formula	space group	method	remark	magnetic moment [μB/atom]
Hf2TaMn3	P63/mmc	PBEsol	-	0.00
CaCo2Ga3	Cmcm	r²SCAN	-	0.00
monoclinic BaCuInF$_7$	P2$_1$/c, monoclinic	r2SCAN+U	the magnetic order is undecided	0.10
cubic GeSb$_{12}$O$_{20}$	I23, cubic	r²SCAN	-	0.00
BaPbSi2O6	P21	r²SCAN	-	0.00
tetragonal RuAl$_3$	P4$_2$/mnm, tetragonal	r²SCAN	-	0.00
Cu2ZnIn2Se5	C2221	HSE06	-	0.00
monoclinic Ba$_2$Cu$_2$S$_3$	C2/m, monoclinic	HSE06	-	0.00
cubic In$_4$GeSe$_4$	Pa$\bar{3}$, cubic	r²SCAN	-	0.00
3R-CaGe$_2$	-	optB86b-vdW	-	0.00
PtAg2	Immm	r²SCAN	-	0.00
Sc2TiO5	Pnma	HSE06	-	0.00